Calculated properties

When MnFe3 [No. 194] is calculated with r²SCAN, the net magnetization is 0.73 T and the spin polarisation at the Fermi level is -84 %.
We ran r²SCAN+rVV10 on LiVP2Se6 [No. 5] and found that its net magnetization is 0.10 T.
When C14H26MnO20S2 [No. 2] is calculated with r²SCAN+U+rVV10, the net magnetization is 0.10 T.
We ran r²SCAN on Sc4RhIr [No. 15] and found that its net magnetization is 0.061 T and its spin polarisation at the Fermi level is 16 %.
We ran r²SCAN on TlPu2F8 [No. 12] and found that its net magnetization is 0.61 T and its spin polarisation at the Fermi level is 100 %.
We ran r²SCAN on MoNi4Pt3 [No. 71] and found that its net magnetization is 0.35 T and its spin polarisation at the Fermi level is -44 %.
When LaCuON [No. 129] is calculated with r²SCAN, the net magnetization is 0.20 T and the spin polarisation at the Fermi level is -97 %.
We ran r²SCAN+rVV10 on C18H12N2NiS2 [P21/c] and found that its net magnetization is 0.069 T.
We ran r²SCAN on Ni13Au3 [No. 38] and found that its net magnetization is 0.59 T and its spin polarisation at the Fermi level is -74 %.
When CuMn5Te8 [No. 216] is calculated with r²SCAN+rVV10, the net magnetization is 0.63 T and the spin polarisation at the Fermi level is 100 %.
We ran r²SCAN on Cd6RhO8 [No. 225] and found that its net magnetization is 0.058 T and its spin polarisation at the Fermi level is -95 %.
When Ni14CuAl [No. 38] is calculated with r²SCAN, the net magnetization is 0.59 T and the spin polarisation at the Fermi level is -65 %.
We ran r²SCAN on HgRhTeO6 [No. 15] and found that its net magnetization is 0.10 T.
We ran r²SCAN+U on VSb3(PO4)6 [No. 146] and found that its net magnetization is 0.052 T.
We ran r²SCAN+U on Ca3Ni2V3O12 [No. 122] and found that its net magnetization is 0.15 T.
When TiMnSn [No. 194] is calculated with r²SCAN, the net magnetization is 0.45 T and the spin polarisation at the Fermi level is -23 %.